Calculated properties

1. CdCu2Sn (P-6m2), +1.2% (11-20) biaxial strain: DFT (PBE) (remark: doubtful) energy relative to the unstrained cell 0.800 meV/atom
2. Ga5InP6 (Cm): PET-OMat-S (machine-learned potential) volume 21.8 Å³/atom